{"compound": "tetragonal Ag3Pd4Te", "space_group": "I4/mmm", "method": "r2SCAN", "plasma frequency [eV]": 4.33, "root mean square (RMS) electron velocity on the Fermi surface [×10⁵ m/s]": 5.49, "interconnect figure of merit ρλ [×10⁻¹⁶ Ω m²]": 15.6, "minimum plasma frequency [eV]": 3.52, "largest intraband plasma frequency [eV]": 4.68, "figure of merit ρλ along the optimal transport axis [×10⁻¹⁶ Ω m²]": 13.8}
{"compound": "AcInIO6", "space_group": "P312", "method": "r2SCAN", "plasma frequency [eV]": 0.47, "root mean square (RMS) electron velocity on the Fermi surface [×10⁵ m/s]": 1.40, "interconnect figure of merit ρλ [×10⁻¹⁶ Ω m²]": 424, "minimum plasma frequency [eV]": 0.45, "largest intraband plasma frequency [eV]": 0.51, "figure of merit ρλ along the optimal transport axis [×10⁻¹⁶ Ω m²]": 336}
{"compound": "tetragonal Ga2PdV", "space_group": "P4/mmm", "method": "r2SCAN", "plasma frequency [eV]": 2.92, "root mean square (RMS) electron velocity on the Fermi surface [×10⁵ m/s]": 3.63, "interconnect figure of merit ρλ [×10⁻¹⁶ Ω m²]": 23.3, "minimum plasma frequency [eV]": 2.65, "largest intraband plasma frequency [eV]": 3.38, "figure of merit ρλ along the optimal transport axis [×10⁻¹⁶ Ω m²]": 21.5}
{"compound": "tetragonal InSb3Sn2", "space_group": "I4/mmm", "method": "r²SCAN+rVV10", "plasma frequency [eV]": 7.34, "root mean square (RMS) electron velocity on the Fermi surface [×10⁵ m/s]": 10.7, "interconnect figure of merit ρλ [×10⁻¹⁶ Ω m²]": 10.8, "minimum plasma frequency [eV]": 7.19, "largest intraband plasma frequency [eV]": 7.41, "figure of merit ρλ along the optimal transport axis [×10⁻¹⁶ Ω m²]": 10.3}
{"compound": "CaNi2Ir3", "space_group": "P6/mmm", "method": "r2SCAN", "plasma frequency [eV]": 4.89, "root mean square (RMS) electron velocity on the Fermi surface [×10⁵ m/s]": 4.02, "interconnect figure of merit ρλ [×10⁻¹⁶ Ω m²]": 9.12, "minimum plasma frequency [eV]": 4.05, "largest intraband plasma frequency [eV]": 5.26, "figure of merit ρλ along the optimal transport axis [×10⁻¹⁶ Ω m²]": 8.36}
{"compound": "orthorhombic Ni5Pt6Zn", "space_group": "Immm", "method": "r2SCAN", "plasma frequency [eV]": 5.47, "root mean square (RMS) electron velocity on the Fermi surface [×10⁵ m/s]": 4.38, "interconnect figure of merit ρλ [×10⁻¹⁶ Ω m²]": 9.32, "minimum plasma frequency [eV]": 5.16, "largest intraband plasma frequency [eV]": 5.71, "figure of merit ρλ along the optimal transport axis [×10⁻¹⁶ Ω m²]": 8.38}
{"compound": "orthorhombic Ga3Sc2", "space_group": "Cmcm", "method": "r2SCAN", "plasma frequency [eV]": 3.99, "root mean square (RMS) electron velocity on the Fermi surface [×10⁵ m/s]": 4.99, "interconnect figure of merit ρλ [×10⁻¹⁶ Ω m²]": 16.4, "minimum plasma frequency [eV]": 2.70, "largest intraband plasma frequency [eV]": 5.23, "figure of merit ρλ along the optimal transport axis [×10⁻¹⁶ Ω m²]": 10.3}
{"compound": "tetragonal BaHg3Sb", "space_group": "I4mm", "method": "r²SCAN+rVV10", "plasma frequency [eV]": 3.52, "root mean square (RMS) electron velocity on the Fermi surface [×10⁵ m/s]": 8.99, "interconnect figure of merit ρλ [×10⁻¹⁶ Ω m²]": 36.5, "minimum plasma frequency [eV]": 2.75, "largest intraband plasma frequency [eV]": 3.84, "figure of merit ρλ along the optimal transport axis [×10⁻¹⁶ Ω m²]": 30.6}